Computed values

When an O atom (bonded to 1 In, 1 Ga and 1 Zn; 3.19 Å from the defect) at interstitial H (charge -1; as H on metal; nearest metals Zn at 1.7 Å, Zn at 1.7 Å, Zn at 2.6 Å, Zn at 2.8 Å and Zn at 3.3 Å) in non-crystalline InGaZnO4 is calculated with LAK on r2SCAN geometries (remark: such values missed their lab check; a learned potential made the glass; usually not the lowest form at this charge; includes a lasting rearrangement of the glass), the nuclear quadrupole coupling constant C_Q of ¹⁷O is 4.15 MHz.